DFT results

compound & space group & functional & mean linear thermal expansivity α (r2SCAN+U, T = 300 K) [ppm/K] & mean linear thermal expansion coefficient from 300 to 1000 K calculated with r2SCAN+U [ppm/K] & mean Grüneisen coefficient at room temperature using Hubbard-corrected r2SCAN & αK_T at room temperature from r²SCAN+U [MPa/K] \\
\hline
Sm2CoAlO6 & R-3 & r2SCAN+U, quasi-harmonic to first order & 8.4 & 10.0 & 1.77 & 5.24 \\